Calculated properties

Task: estimate the HSE06 result for Mo₂Ag₂Cu (#107) (pressurized to 4 GPa).
Answer: volume per atom 14.9 A^3/atom

Task: estimate the BEEF-vdW result for Ag₃SbO₄ (#218) (-1% uniaxial deformation along [110]).
Answer: N(E) within ~0.4 eV of E_F 0.411 states/eV per atom, elastic strain energy 0.163 meV atom⁻¹ and uniaxial tensile stress (negative in compression) -0.277 GPa